With DFT-LDA, we obtain for Zr-doped o-HfO2 (Pca2₁) at 50% of the cation sites, with the dopants layered in successive adjacent cation planes perpendicular to a (σ = 0, Hf16Zr16O64 cell, uniform +P → tetragonal → −P switching) (remark: not checked against measurements) a ferroelectric switching barrier of 56.2 meV per formula unit, an end-point energy difference of the switching path (final minus initial) at fixed dopant arrangement of 0.0 meV per formula unit and a ferroelectric polarization Ps along c, half of the total reversal 2P_s of 56.8 μC/cm².
With DFT (PBEsol), we obtain for polar orthorhombic (Pca21) Hf0.5Zr0.5O2 with Sc on 6.25% of the cation sites and compensating vacancies on 1.56% of the O sites (biaxially strained (-2%) (001) film, single Hf15Zr15Sc2O63 SQS, coherent polarization reversal by exchange of the polar and nonpolar spacer layers) (remark: the same calculation in r2SCAN+rVV10 missed its lab check; real films switch at far lower fields) an intrinsic coercive field from the maximum slope of the switching path, forward of 11.4 MV/cm and an ideal coercive field from the steepest point of the switching energy profile, backward of 10.2 MV/cm.
With r²SCAN+rVV10 on rev-vdW-DF2 geometries, we obtain for an ordered monolayer of the carboxylic acid C13H26O2 (R-COOH → RCOO* + ½ H2, R = dodecyl) on clean Co(0001) (grafting density 4.76 molecules/nm², 1 per simulation cell) (remark: this kind of calculation missed its lab check; such changes were mostly too negative) a work function shift relative to the uncoated surface of -1.65 eV.
Calculations on one Y atom on free-standing monolayer 1T-PtSe2 with one Se vacancy in the upper face with rev-vdW-DF2 on r²SCAN+rVV10 geometries (remark: the same calculation in r2SCAN+rVV10 missed its lab check) yield a relative energy of the permeation transition state (reference: isolated atom) of -4.66 eV and a ΔETS for passing through the sheet (ref. adatom on pristine sheet) of -0.38 eV.
With harmonic transition-state theory on r²SCAN+rVV10//rev-vdW-DF2, we obtain for Rh(CH3C(O)CHC(CH2)O)* → Rh* + CH3C(O)CHC(CH2)O* on Rh(211) (remark: the same calculation in rev-vdW-DF2 missed its lab check on barriers; the barrier may be far too high, as the path may not begin at the reactant's lowest pose; the slab's lower magnetic state isn't used) a log10 of the forward rate coefficient in s⁻¹ at 200 °C of 2.5, a log10 of the forward rate coefficient in s⁻¹ at 300 °C of 4.3, a log10 of the forward rate coefficient in s⁻¹ at 400 °C of 5.7 and a log10(k_rev/s⁻¹) at 300 °C, per site at unit coverages of 7.5.
Calculations on a Ga atom (bonded to 3 O and 1 H; to 4 O without the defect; 1.90 Å from the defect) at an O vacancy holding two H (charge +2; as one H on metal and a hydroxyl; the missing O was bonded to 2 Ga and 1 Zn; nearest metals Ga at 1.7 Å, Ga at 1.9 Å, In at 4.0 Å, Ga at 4.0 Å and Zn at 4.2 Å) in low-density non-crystalline InGaZnO4 (mass density 5.24 g/cm³) with r2SCAN meta-GGA (remark: not checked against measurements; a learned potential made the glass; without the cell's charged background, about 0.2 eV higher per unit of positive charge; with the core hole its sign may differ) yield an initial-state Ga 1s core-level shift (CLS) from the mean Ga binding energy in the defect-free film of 0.60 eV and a Ga 1s binding energy shift in the initial-state approximation, relative to the same atom without the defect of 0.75 eV.
With ωB97M-V//ωB97X-D3(BJ), we obtain for the gas-phase dissociative electron attachment e⁻ + GePhCl3 → GeCl3⁻ + Ph (remark: not checked against measurements) a reaction threshold energy from thermochemistry at 0 K of -0.14 eV.
Calculations on the gas-phase reaction Sn(NMe2)3(OH) → Sn(NMe2)3 + OH with ωB97M-V//PBE0-D3(BJ) (remark: not checked against measurements) yield a bond dissociation enthalpy, ΔH_298 of 364.5 kJ/mol, a reaction Gibbs free energy at 298 K and 1 bar of 323 kJ/mol, a reaction Gibbs free energy at 500 K and 1 bar of 293 kJ/mol and a reaction Gibbs free energy at 700 K and 1 bar of 264 kJ/mol.
With transition-state theory on r²SCAN+rVV10, we obtain for the reaction O-H* + HfCl4 → O-HfCl3* + HCl at a full inhibitor layer of butyltrihydroxysilane (bound by Si(nBu)(OH)3 + H* → SiC4H11O2* + H2O; 2.8 per nm²), less one molecule per cell, on amorphous SiO2 film surface with an areal OH density of 4.1/nm² (at a gas pressure of 10 Pa, in a 1.45 nm² simulation cell) (remark: not checked against measurements; one patch of a glass that a learned potential made; the slab has a lower form; with estimated vibrations) an Arrhenius activation energy for desorption of the gaseous product at 250 °C of 0.31 eV, a log₁₀ of the Arrhenius prefactor for desorption of the gaseous reaction product, in s⁻¹, at 250 °C of 15.6 and a 250 °C desorption rate constant of the gaseous product, as log10(k/s⁻¹) of 12.7.
With r²SCAN+rVV10, we obtain for a free-standing (110) slab of polar orthorhombic (Pca21) HfO2 with 8 cation layers (polar c axis, -3% in-plane biaxial strain, unpassivated) (remark: not checked against measurements; it may have no barrier to the lower form; only metastable) a ratio of mid-film to bulk polar displacement along the bulk polar direction of 95 %, a magnitude of the in-plane cation–anion polar displacement at the film center of 0.303 Å and a magnitude of the cation off-centring relative to the anions, perpendicular to the surface, at the centre of the film of 0.000 Å.
Calculations on the reaction Ru(dmbd)(CO)3 → Ru(dmbd)(CO)2* + CO* (Ru(dmbd)(CO)3 = tricarbonyl(2,3-dimethylbutadiene)ruthenium) at a full inhibitor layer of pyridine (bound by pyridine → pyridine*; 2.5 per nm²), less one molecule per cell, on clean Ru(0001) (at a gas pressure of 10 Pa, in a 1.57 nm² simulation cell) with transition-state theory on rev-vdW-DF2//r²SCAN+rVV10 (remark: not checked against measurements; an unconfirmed saddle; with estimated vibrations) yield a log₁₀ of the net reaction rate per surface site (s⁻¹) at 150 °C, side reactions ignored of 4.2, a log₁₀ of the net reaction rate per surface site (s⁻¹) at 250 °C, side reactions ignored of 4.1 and a log₁₀ of the net reaction rate per surface site (s⁻¹) at 350 °C, side reactions ignored of 3.9.
With HSE06//r²SCAN+rVV10, we obtain for the removal of one surface atom as GeBr(g) on initially bare Ge(100), with buckled dimers (p(2×2)), after adsorbing 1.6 Br per nm² (1.28 nm² cell) (remark: not checked against measurements; an upper bound) an E_removal (easiest site found, any ligands from the surface) of 4.15 eV.
Calculations on La on C's site in 4H-SiC (P63mc) (4H polytype, hexagonal (h) C site, charge -1, La relaxed off the site, no free-carrier scattering, 1e20 defects/cm³, averaged over directions) with PBEsol (partly with r²SCAN force constants) + T-matrix and Boltzmann transport (remark: the same calculation in r2SCAN missed its lab check on dopants that give free carriers; from a small supercell, whose images affect the defect strongly) yield a lattice thermal conductivity κL at room temperature in the mass-only approximation for defect scattering of 140 W/(m K).
With r2SCAN meta-GGA, we obtain for the 90° partial dislocation of Shockley type in cubic Si (Fd-3m) (Burgers vector 1/6⟨112⟩, line along ⟨110⟩, glide plane (111), core structure: glide set, with the double-period reconstruction, dipole array with cores 19 Å apart) (remark: not checked against measurements) a core energy for a core radius of one Burgers vector of 0.067 eV/Å, an E_core + Eel + ESF per unit length of dislocation of 0.540 eV/Å, a prelogarithmic energy factor of 0.214 eV/Å and a dislocation excess volume per unit length of 0.2 Å³/Å.
With transition-state theory on optB88-vdW//r²SCAN+rVV10, we obtain for the reaction Ru(tmm)(CO)3 → Ru(CO)3* + tmm* (Ru(tmm)(CO)3 = tricarbonyl(trimethylenemethane)ruthenium) at a full inhibitor layer of CF3COOH (bound by CF3COOH → C2O2F3* + ½ H2; 6.1 per nm²) on bare Cu(111) (1.48 nm² cell, gas at 10 Pa) (remark: not checked against measurements; a surface atom is drawn up, over an unknown barrier; from a constrained structure, not a true saddle; with estimated vibrations) a log10 of the forward rate constant from the adsorbed state (s⁻¹) at 250 °C of -15.7.
With HSE06 (relaxed in HSE06), we obtain for an interstitial H2 in amorphous InGaZnO_x (In:Ga:Zn = 3:1:1) (EF = EC, H2 gas reference) (remark: a learned potential made the glass; not checked against measurements) a standard deviation σ of the defect formation energy over sites neighbouring voids for intact H2 in the 0 charge state of 0.10 eV.
With ωB97X-D3(BJ), we obtain for gaseous Co(O)H⁻ (quartet, anion of: hydridooxocobalt) a harmonic frequency 1 of 4 (lowest to highest) of 287 cm⁻¹, a harmonic frequency 2 of 4 (lowest to highest) of 288 cm⁻¹, a harmonic frequency 3 of 4 (lowest to highest) of 867 cm⁻¹ and a harmonic frequency 4 of 4 (lowest to highest) of 1550 cm⁻¹.
Calculations on the asymmetric 44.4° grain boundary (1 -11 5)/(-1 -1 1) (Σ21) in CsCl-type IrAl with PBEsol + SOC + Landauer transport (remark: the same calculation in r2SCAN missed its lab check on pure metals' clean boundaries; a form of nearly equal energy has another resistance; may not be converged) yield a specific resistance (resistance × area) of 7.22 fΩ m², a mean reflection coefficient for electrons of 68.8 % and a G/A (Landauer) of 0.09534 ×10¹⁵ S/m².
Calculations on Ti-doped antipolar orthorhombic Pbca Hf0.5Zr0.5O2 with 3.12% of the cation sites occupied by Ti (zero external stress, random alloy modelled by one Zr16Hf15TiO64 SQS) with DFT-LDA (remark: not checked against measurements) yield a shortest pseudocubic lattice parameter of 4.958 Å, a pseudocubic lattice parameter bpc, with apc ≤ bpc ≤ cpc of 5.008 Å and a longest pseudocubic lattice constant of 5.186 Å.
With B2GP-PLYP-D3(BJ)//ωB97X-D3(BJ), we obtain for the gas-phase dissociation Mg(allyl)2 → Mg(allyl) + allyl (remark: not checked against measurements) a bond dissociation energy D_0 of 2.19 eV.
Calculations on Co(PF3)(ads) → Co(ads) + PF3(ads) on CoSi(100) with mixed Co/Si termination with r²SCAN+rVV10//rev-vdW-DF2 (remark: the same calculation in rev-vdW-DF2 missed its lab check; the energy of spin polarization is rev-vdW-DF2's; may be too high, as its change with spin is borrowed; the slab's lower magnetic state isn't used) yield an activation energy from the adsorbed reactant of 0.66 eV.
Calculations on the TiN/Al0.67Sc0.33N/TiN stack in short circuit ((0001)-oriented wurtzite film, Ti-terminated (111) electrodes) (8 cation planes thick, ordered alloy with zigzag chains of the rarer cation, rock-salt TiN strained to fit the film, abrupt single-domain model, with 1/3 N removed for each outermost cation at its top interface, at the top electrode) with r²SCAN+rVV10 (remark: this method missed its lab check; the electrode is strained by up to 5.6%; includes any change in the interface's bonding) yield a ferroelectric modulation of the electron barrier height (polarisation away from minus towards the electrode) of -0.17 eV, a switching-induced shift of the electron injection barrier, extrapolated to a thick film (P away from minus toward the electrode) of -0.16 eV and an effective screening length of -0.007 Å.
With r2SCAN meta-GGA, we obtain for interstitial Co (Co_{i}) diffusion in trigonal W2C (P-31m) a net atomic charge of Co from Bader analysis, lowest-energy state of -0.33 e, a local magnetic moment on Co in the most stable configuration of 0.0 μ_B, a ground-state relaxation volume of 9.0 Å³, a nearest cobalt-carbon separation in the lowest-energy state of 2.06 Å and a nearest cobalt-tungsten separation in the lowest-energy state of 2.39 Å.
With r2SCAN meta-GGA, we obtain for polar orthorhombic (Pca21) HfO2 with Ca on 3.12% of the cation sites and compensating vacancies on 1.56% of the O sites ((001) film under -1% biaxial strain, one quasirandom Hf31CaO63 supercell, lowest of the unconstrained polarization-reversal paths found, 32 f.u. reversed) (remark: not checked against measurements; the path passes a structure below both polar states) a ferroelectric switching barrier of 32.3 meV per formula unit.
With r2SCAN meta-GGA, we obtain for interstitial H in a stack of amorphous HfO2 and amorphous SiO2 between TiN(001) electrodes with 1.7 more O per nm² (3.2 Å inside the electrode from interface 1 (with the amorphous HfO2), 8.6×10¹³ per cm²) (remark: one site in one model) a shortest bond length of the H atom, to Ti of 1.76 Å and a Bader effective charge of the H atom (negative = electrons gained) of -0.39 e.
Calculations on a Cl atom (in ClH4HfN2; bonded to Hf; accepting an H bond from N) of the adsorbed product of the step N-HfCl2(NH2)* + NH3 → N-HfCl(NH2)2* + HCl (earlier: HfCl4 binds at N-H and loses Cl as HCl, then NH3 replaces the grafted group's Cl with NH2, releasing HCl) on β-Si3N4(0001) (6.0 NH2/nm², 6.0 NH/nm²) (surface concentration Γ = 0.67 nm⁻²) with PBEsol ΔSCF on r²SCAN+rVV10 geometries (remark: its lab check passed, but had no case like this; the product may have lower forms) yield a Cl 2p3/2 binding energy (referenced to the vacuum level of the adsorbate-free surface, calibrated to one measured line) of 201.74 eV.
With r²SCAN + SOC, we obtain for Heusler LuNi2Sn (Fm-3m) (r2SCAN structure) a Sharvin conductance per unit area through the (001) plane of 0.526 ×10¹⁵ S/m², a Sharvin conductance per unit area through the (110) plane of 0.579 ×10¹⁵ S/m² and a Sharvin conductance per unit area through the (111) plane of 0.602 ×10¹⁵ S/m².
With r²SCAN+rVV10//rev-vdW-DF2, we obtain for the reaction Cu(iPr-amd)* → Cu(CH3CH(CH2)NC(CH3)NCH(CH3)CH3)* + H* on Al-terminated θ-CuAl2(001) precovered with 6.6 CH3 per nm² (1.83 nm² cell, iPr-amd: N,N'-diisopropylacetamidinate) (remark: the same calculation in rev-vdW-DF2 missed its lab check on clean surfaces' barriers; the surface itself rearranges; the layer rearranges into a higher form than its reference, and a lower one may exist) an activation energy from the adsorbed reactant of 1.72 eV, an apparent activation barrier, referenced to the gas-phase reactant of -1.88 eV and a transition-state destabilization relative to the clean surface, both energies referenced to the gas (positive = less stable) of 1.33 eV.
Calculations on one Ru atom on a free-standing graphene membrane from which one C atom has been removed (TS for passing through the sheet) with r²SCAN+rVV10 (remark: the spin state depends on the k-mesh) yield a site-projected moment of Ru (Hirshfeld scheme) of 0.76 μ_B and a net magnetic moment (spin) of 0.96 μ_B.
With DFT-LDA, we obtain for polar orthorhombic (Pca21) ZrO2 with Cd on 3.12% of the cation sites and compensating vacancies on 1.56% of the O sites (stress-free, one quasi-random Zr31CdO63 cell) (remark: not checked against measurements) a theoretical band gap Eg (counting any defect levels) of 3.11 eV.
With r2SCAN meta-GGA, we obtain for an O atom (bonded to 1 In and 2 Ga; 3.99 Å from the defect) at an O vacancy (charge +2; the missing O was bonded to 3 Ga; nearest metals Ga at 2.1 Å, Ga at 2.6 Å, Ga at 2.7 Å, Ga at 3.1 Å and Ga at 3.4 Å) in a-In-Ga-O (cation ratio In:Ga = 1:5) (remark: not checked against measurements; a learned potential made the glass; includes a lasting rearrangement of the glass; without the cell's charged background, about 0.2 eV higher per unit of positive charge; with the core hole its sign may differ) an initial-state O 1s core-level shift (CLS) from the mean O binding energy in the defect-free film of 0.58 eV and an O 1s binding energy shift in the initial-state approximation, relative to the same atom without the defect of 0.23 eV.
With rev-vdW-DF2, we obtain for the surface reaction CCHCHCHC(ads) + O(ads) → CCHCHCC(ads) + OH(ads) on Mo(110) (remark: not checked against measurements) a reaction energy with each species adsorbed separately of 0.72 eV.